[DD-r2SCAN] zircon-type hafnium orthosilicate, defect pair of a Si antisite on the Hf site and an O-site vacancy (Si_Hf–V_O), ground-state configuration in each charge state (remark: not checked against measurements): relaxation volume (charge +2, Fermi level at the valence band top) = -10.6 Å³, relaxation volume (charge +2, Fermi level at the conduction band bottom) = -2.8 Å³, slope of the formation energy with tensile biaxial strain in the (001) plane (charge +2, Fermi level at the valence band top) = 414 meV/%, slope of the formation energy with tensile strain under uniaxial stress along [100] (charge +2, Fermi level at the valence band top, minimum over orientations) = 76 meV/%, slope of the formation energy with tensile strain under uniaxial stress along [100] (charge +2, Fermi level at the valence band top, maximum over orientations) = 316 meV/%
[r2SCAN] tetragonal iridium dioxide (P42/mnm), substitutional K impurity at the Ir site (K_Ir): Bader charge of K = 0.83 e, magnetic moment of K = 0.03 μB, relaxation volume = 12.0 Å³, shortest K-O distance = 2.21 Å
[B2GP-PLYP-D3(BJ)//ωB97X-D3(BJ)] gaseous Hf(SH), name: (sulfanyl)hafnium (remark: not checked against measurements; spin-contaminated; the neutral has a lower form; this method's vertical and adiabatic electronic energies are in an impossible order, so at least one is poor): adiabatic electron affinity (the anion is rearranged) = 2.83 eV
[optB88-vdW//rev-vdW-DF2] CH3OH* → CH3* + OH* on molybdenum(110) with a preadsorbed acac layer of 2.3 acac per nm², 1.75 nm² cell, acac: acetylacetonate (remark: not checked against measurements; the layer rearranges into a lower form than its reference; the layer has a lower arrangement that the search missed): reaction energy (each species adsorbed separately) = -1.69 eV
[PBEsol on r2SCAN+rVV10 geometries] freestanding (100)-oriented antipolar Pbca HfO2 thin film with a thickness of 6 cation layers, indexed to lattice parameters 10.0, 5.2 and 5.0 Å, both faces N-substituted, each with 1 × (2 N for 3 O) per 26 Å² cell (remark: not checked against measurements; the bare film is only metastable): energy change from the bare film (per 3 O replaced by 2 N, taking up NH3 and giving off H2O, negative if favorable) = 4.619 eV
[PBEsol] (101)-oriented alpha-cristobalite SiO2 with 4.9 Q3 Si-OH surface sites per nm², band of the Si-O stretch of OH bonded to Si (mixed with the symmetric N-C stretch of CH3 bonded to N; the higher in wavenumber of 2 such; one mode per cell) at the reacting site before the step O-Mo(NMe2)3* → O-MoH(NMe2)2* + MeN=CH2 (earlier: Mo(NMe2)4 binds at O-H and loses NMe2 as HNMe2), 1.6 nm² surface cell (remark: such values missed their lab check in r2SCAN+rVV10): harmonic wavenumber = 949 cm-1
[HSE06 on r2SCAN geometries] a-In–Ga–Zn–O with cation ratio In:Ga:Zn = 2:1:3, In atom (bonded to 6 O; 3.51 Å from the defect) at an O vacancy (charge 0; the missing O was bonded to 2 In and 2 Zn; nearest metals Zn at 1.4 Å, In at 1.8 Å, Zn at 1.9 Å, In at 2.5 Å and In at 3.5 Å) (remark: such values missed their lab check, which had only other elements; a learned potential made the glass; the sign means little, as η is near 1): quadrupole coupling C_Q of ¹¹⁵In = -85 MHz
[r2SCAN] cubic yttrium(III) oxide (Ia-3), defect pair of a substitutional Al impurity at the Y site and an O self-interstitial (Al_Y–O_i), charge 0, C1 symmetry, local vibrational mode: the 2nd highest of 2, mainly a stretch of O-Al (remark: its lab check passed, but had no case like this; may lie within the host's longitudinal optical band): harmonic wavenumber = 648 cm-1, harmonic wavenumber (¹⁸O in place of ¹⁶O at an O 1.84 Å from the defect's Al) = 634 cm-1
[HSE06 ΔSCF on r2SCAN+rVV10 geometries] hydroxyl-covered β-Ga2O3(010) slab with 5.8 terminal and 5.8 bridging OH per nm² of surface, Ga atom (in C4H10GaO3; bonded to 2 C, and to 2 O of the surface) of the adsorbed product of the step O-GaEt2* + O3 → O-GaEt(CH2CH2-OOOH)* (earlier: GaEt3 binds at O-H and loses Et as C2H6), areal coverage of 0.73 per square nanometer (remark: not checked against measurements; the product may have lower forms): core-level Ga 2p3/2 binding-energy shift (relative to Ga bonded to 3 C in gaseous GaEt3) = -0.65 eV
[RPBE//rev-vdW-DF2] the reaction CHOH* → CH* + OH* on Ir(111) precovered with 5.8 CH3C per nm², 1.03 nm² cell: activation barrier from the adsorbed reactant = 0.75 eV, reverse activation barrier from the separately adsorbed products = 0.79 eV, energy of the transition state less that on the clean surface, both relative to the gas = 0.58 eV
[LAK ΔSCF on r2SCAN geometries] amorphous In-Ga oxide (In:Ga = 2:1), O atom (of a hydroxyl; neighbours Ga at 2.04 Å (which has 6 O), In at 2.32 Å (5 O), In at 2.39 Å (6 O); H at 0.971 Å; 0.97 Å from the defect) at interstitial H (charge +1; as a hydroxyl; nearest metals Ga at 2.4 Å, In at 2.6 Å, Ga at 2.9 Å, In at 2.9 Å and In at 3.1 Å) (remark: a learned potential made the glass; without the cell's charged background, about 0.2 eV higher per unit of positive charge): core-level O 1s binding-energy shift (relative to its element's mean in the defect-free film) = 1.96 eV
[r2SCAN] a-In–Ga–Zn–O with cation ratio In:Ga:Zn = 2:3:1, In atom (with a share of the trapped electrons; neighbours O at 2.05, 2.13 and 2.18 Å; nearest metal Ga at 2.58 Å; 2.48 Å from the defect) at an O vacancy holding one H (charge -1; as H on metal; the missing O was bonded to 3 In; nearest metals In at 1.8 Å, In at 2.3 Å, In at 2.5 Å, Zn at 2.9 Å and Ga at 3.0 Å) (remark: not checked against measurements; a learned potential made the glass; metals trap two of the electrons, and in HSE06 such forms are almost never as stable as charge +1; without the cell's charged background, about 0.2 eV higher per unit of positive charge; with the core hole its sign may differ): initial-state In 1s binding-energy shift (relative to its element's mean in the defect-free film) = -0.04 eV, initial-state In 1s binding-energy shift (relative to the same atom without the defect) = 0.32 eV